{"compound": "diamond (carbon)", "system": "substitutional copper, charge 0, spin 3/2, about Td symmetry, nucleus: C with 4 C at 1.50 to 1.55 Å, 2.56 Å from the atom with the most spin, mean of 12 alike", "method": "DD-PBE0 on HSE06 geometries", "carbon-13 contact hyperfine coupling [MHz]": -3.19, "anisotropic ¹³C HFC A_aniso (A∥ = A_iso + 2A_aniso) [MHz]": 0.90, "Voronoi atomic spin population ρ [electrons]": 0.011}
{"compound": "4H-silicon carbide", "system": "oxygen on the carbon site next to oxygen on the carbon site, 4H polytype, charge -1, spin 1/2, on the hexagonal site of C and the hexagonal site of C, about C1 symmetry, nucleus: C with 4 Si at 1.86 to 1.94 Å, 4.68 Å from the atom with the most spin", "method": "r²SCAN on HSE06 geometries", "remark": "in a test radical the isotropic part was over 25% off the all-electron value", "carbon-13 contact hyperfine coupling [MHz]": 32.2, "anisotropic ¹³C HFC A_aniso (A∥ = A_iso + 2A_aniso) [MHz]": 2.10}